Computed values

[RuO₂F₂(OH)]⁻(aq), trigonal bipyramidal, triplet; B3LYP-D4/C-PCM with 12 explicit outer waters; mean bond length from Ru to F: 1.978 Å; mean bond length from Ru to oxo: 1.712 Å; mean bond length from Ru to hydroxide: 1.852 Å; number of hydrogen bonds donated to the outer waters: 1; number of hydrogen bonds accepted from the outer waters: 5
*SiH₂OH → *SiHOH + *H over Mo(110); non-spin-polarized r2SCAN+rVV10//rev-vdW-DF2 in VASP (remark: the same calculation in rev-vdW-DF2 missed its lab check; these minima needn't be the lowest); forward barrier from the local minimum just before the transition state: 0.088 eV; reverse barrier from the local minimum just after the transition state: 0.373 eV
amorphous In-Ga-Zn oxide (In:Ga:Zn = 10:1:1), O atom (bonded to 2 In and 1 Zn; 3.04 Å from the defect) at interstitial H (charge -1; as H on metal; nearest metals In at 1.7 Å, In at 2.2 Å, Zn at 2.3 Å, Zn at 3.4 Å and In at 3.5 Å); HSE06 on r2SCAN geometries (remark: such values missed their lab check; a learned potential made the glass; usually not the lowest form at this charge; includes a lasting rearrangement of the glass); quadrupole coupling C_Q of ¹⁷O: 5.10 MHz
α-cristobalite SiO2(101) with 4.9 single silanols per nm², C atom (in C2H5F4W; bonded to 2 H, C and W) of the adsorbed product of the step O-WF5* + BEt3 → O-WEtF4* + BEt2F (earlier: WF6 binds at O-H and loses F as HF), coverage 0.61 per nm²; r2SCAN ΔSCF on r2SCAN+rVV10 geometries (remark: its lab check passed, but had no case like this; the product may have lower forms); core-level C 1s binding energy (from the vacuum level of the adsorbate-free surface, calibrated to one measured line): 290.00 eV
S site substituted by OH in free-standing 2D 1T-HfS₂; r2SCAN+rVV10 (remark: depends on the cell's size; a lower bound, as the guest's own compounds aren't counted; not checked against measurements); formation energy when neutral (Hf-rich, with O from O2 gas and H from H2 gas): -4.25 eV; formation energy when neutral (S-rich, with O from O2 gas and H from H2 gas): -1.65 eV
Kr + La system (two neutral atoms in free space), lowest electronic state found, head-on collision, vs. center-of-mass energy; scalar-relativistic r2SCAN (remark: not checked against measurements); distance of closest approach (at 300 eV): 0.958 Å; distance of closest approach (at 1000 eV): 0.695 Å; distance of closest approach (at 3000 eV): 0.4906 Å
substitutional defect N_Si in an unsupported MoSi₂N₄ sheet one monolayer thick; HSE06 hybrid DFT (remark: such values missed their lab check); transition level above valence band (0/-1): 1.11 eV; transition level below conduction band (0/-1): 1.17 eV; transition level relative to the vacuum level (0/-1): -4.69 eV
titanium (P6₃/mmc), intrinsic I2 fault on the (0001) plane; r2SCAN meta-GGA (remark: rough); expansion normal to the fault: 0.08 Å
silicon, O–N complex (Oᵢ–Nᵢ), Cs-symmetric defect, net charge -1; r2SCAN meta-GGA; mean distance from O to 2 Si neighbours (for the defect's O, 64-site cell, one k-point): 1.647 Å; mean distance from N to 3 Si neighbours (for the defect's N, 64-site cell, one k-point): 1.737 Å; net spin moment: 0 μB
chlorinated m-HfO₂(1̄11), Cl areal density 9.2 × 10¹⁴ cm⁻², reaction Hf(tfac)2* + 2 Cl* → Hf vacancy + HfCl2(tfac)2(g) (tfac = trifluoroacetylacetonate) at a top Hf atom (originally bonded to 4 O and 3 Cl), 1.31 nm² supercell; r2SCAN+rVV10 (remark: not checked against measurements; includes the strain of a crowded layer; may include a rearrangement of the surface); desorption energy of the etch product: 2.00 eV
the reaction C2H4* → CH2CH* + H* on Si-terminated C49-TiSi2(021) (axes a < c < b); rev-vdW-DF2; C-H distance in the transition state (breaking bond): 1.60 Å; magnitude of the transition state's imaginary frequency (rigid slab): 966 cm-1; net Bader charge on the adsorbate in the transition state: -1.66 e; zero-point correction to the forward barrier: -0.18 eV
NH₂/OH/NH-terminated amorphous Si₂N₂O (1.7, 3.4 and 3.4 groups/nm², respectively), Ge2H6 adsorbed, surface cell area 1.18 nm²; HSE06-D3(BJ)//r2SCAN+rVV10 (remark: not checked against measurements; one patch of a glass that a learned potential made; the slab has a lower form); molecular adsorption energy (negative if bound): -0.61 eV
gadolinium- and titanium-doped Pca2_1 Hf₀.₅Zr₀.₅O₂ with the two dopants on 12.5% and 6.25% of the cation sites respectively and 3.12% of the O sites vacant for charge compensation, zero stress, one Hf₁₃Zr₁₃Gd₄Ti₂O₆₂ special quasirandom structure (SQS); HSE06 on r2SCAN+rVV10 geometries (remark: not checked against measurements; the polar phase is strongly distorted; 4f levels left out); calculated band gap (counting any defect levels): 4.58 eV
gaseous Al(allyl)2, name: bis(allyl)aluminium; r2SCAN-D4//ωB97X-D3(BJ) (remark: not checked against measurements); vertical ionization energy: 6.75 eV; adiabatic ionization energy: 5.94 eV; vertical electron affinity: 0.82 eV; adiabatic electron affinity: 1.14 eV; anion vertical detachment energy: 1.44 eV
amorphous multicomponent oxide with In, Ga and Zn cations in a mole ratio of 1:1:2, Ga atom (bonded to 4 O; 3.83 Å from the defect) at interstitial H (charge +1; as a hydroxyl; nearest metals Zn at 2.3 Å, Zn at 2.6 Å, Zn at 2.6 Å, In at 2.7 Å and In at 2.8 Å); r2SCAN meta-GGA (remark: not checked against measurements; a learned potential made the glass; without the cell's charged background, about 0.2 eV higher per unit of positive charge; with the core hole its sign may differ); initial-state Ga 1s binding-energy shift (relative to its element's mean in the defect-free film): -0.31 eV; initial-state Ga 1s binding-energy shift (relative to the same atom without the defect): -0.18 eV
TaC (Fm-3m), F trapped at a vacancy of Ta, F next to 5 Ta and 7 C, host C displaced off the lattice sites, including the vacancy's formation, F taken from F2 gas, removed Ta referred to the pure element; PBEsol on rescaled r2SCAN geometries (remark: not checked against measurements); solution energy (without zero-point energy): 3.49 eV; solution energy (with zero-point energy from r2SCAN): 3.50 eV
6.25 cat.% Ge-doped tetragonal Hf₀.₅Zr₀.₅O₂ (P42/nmc) with 1.56% uncompensated O vacancies per O site, zero stress, one Hf₁₅Zr₁₅Ge₂O₆₃ special quasirandom structure (SQS); HSE06 on r2SCAN+rVV10 geometries (remark: not checked against measurements; the tetragonal cell is distorted, and is tetragonal only on average); highest filled level relative to the polar Pca21 phase's (aligned at the anions): 0.23 eV; lowest empty level relative to the polar Pca21 phase's (aligned at the anions): 0.45 eV
gas-phase dissociative ionization e⁻ + ZrCpCl3 → ZrCpCl2⁺ + Cl + 2 e⁻; r2SCAN-D4//ωB97X-D3(BJ) (remark: not checked against measurements); thermochemical threshold energy at 0 K: 11.64 eV
amorphous Ga2O3, O atom (bonded to 3 Ga; 3.06 Å from the defect) (the higher in coupling of 2 such) at an O vacancy (charge 0; the missing O was bonded to 3 Ga; nearest metals Ga at 1.6 Å, Ga at 1.6 Å, Ga at 1.9 Å, Ga at 3.4 Å and Ga at 3.5 Å); r2SCAN meta-GGA (remark: such values missed their lab check; a learned potential made the glass); quadrupole coupling C_Q of ¹⁷O: 4.92 MHz; field-gradient asymmetry η: 0.72
gas-phase dissociative electron attachment e⁻ + ZnMe(tBu) → Zn(tBu) + CH3⁻; ωB97M-V//ωB97X-D3(BJ) (remark: not checked against measurements); thermochemical threshold energy at 0 K: 2.94 eV
the reaction CH2CCHC* → CH2CCC* + H* on Sc/Si-terminated ScSi(010) (axes c < a < b); rev-vdW-DF2 (remark: this method missed its lab check); activation barrier from the adsorbed reactant: 1.13 eV
pseudomorphic Ta film on Al(110); DFT (PBEsol) (remark: the same calculation in r2SCAN+rVV10 missed its lab check on wetting); energy per atom to add monolayer 1 from the unstrained bulk metal (negative if it wets): 1.23 eV; energy per atom to add monolayer 2 from the unstrained bulk metal: -0.04 eV; energy per atom to add monolayer 3 from the unstrained bulk metal: 0.25 eV; change in surface energy from the first monolayer, against the bulk metal: 1.72 J/m²; binding energy per atom of the first monolayer against free atoms (positive if bound): 7.71 eV; energy per atom to bury the first monolayer under the substrate's top layer: -1.55 eV
aqueous conversion of [Ti(C10H12N2O8)(H2O)] (distorted pentagonal bipyramidal, singlet, ligand bound by 2 amine N and 4 carboxyl O) to [Ti(C10H12N2O8)(H2O)2] (dodecahedral, singlet, ligand bound by 2 amine N and 4 carboxyl O), balanced by liquid water; ligand, in any protonation state: ethylenediaminetetraacetate; r2SCAN-D4/SMD//B3LYP-D4 with no outer waters (remark: not checked against measurements); standard Gibbs energy change at 25 °C: 19.4 kJ/mol
HfCp(NMe2)3 adsorbed on hydroxylated monoclinic ZrO2(-111), with 4.5 bridging OH per nm², not dissociated, surface concentration 0.75E14 cm-2; r2SCAN+rVV10 (remark: not checked against measurements; at best metastable, as a reacted form is lower in r2SCAN+rVV10); adsorption energy (negative if bound): -1.30 eV